| Formula | System | Theory | Remark | Arrhenius activation energy Ea,des for desorption of the intact molecule, T = 250 °C [eV] | log10 of the molecular desorption rate constant in s⁻¹ at 150 °C | log10 of the molecular desorption rate constant in s⁻¹ at 250 °C | log10 of the molecular desorption rate constant in s⁻¹ at 350 °C |
|---|---|---|---|---|---|---|---|
| non-crystalline SiO2 with 4.1 surface OH groups per square nanometer | bis(ethylcyclopentadienyl)ruthenium adsorbed on a full inhibitor layer of 1,3-dimethylimidazol-2-ylidene (bound by IMe + H* → C5H9N2*; 0.7 per nm²), lateral cell area: 1.45 nm² | transition-state theory on optB88-vdW//r2SCAN+rVV10 | not checked against measurements; one patch of a glass that a learned potential made; the slab has a lower form; with estimated vibrations | 1.20 | 3.9 | 6.7 | 8.5 |